DFT results

| Compound | Space group | System | Functional | Remark | ¹⁷O hyperfine coupling (Axx + Ayy + Azz)/3 [MHz] | ¹⁷O dipolar hyperfine coupling T (A∥ = a_iso + 2T) [MHz] | Quadrupolar coupling constant χ of oxygen-17 [MHz] | Asymmetry parameter of the electric-field-gradient (EFG) tensor | Voronoi atomic spin population ρ [electrons] | l = 0 projected spin population in the atom's PAW sphere [electrons] |
|---|---|---|---|---|---|---|---|---|---|---|
| o-HfO₂ | Pca2₁ | magnesium-silicon pair (Mg(Hf)–Si(Hf)), charge -1, spin 1/2, about C1 symmetry, nucleus: O with 1 Mg at 2.03 Å and 2 Hf at 2.04 to 2.11 Å, 2.98 Å from the atom with the most spin | DFT-HSE06 | this charge is never the stable one; the electron may be partly the host's own | -4.65 | -3.32 | 1.42 | 0.14 | 0.018 | 0.001 |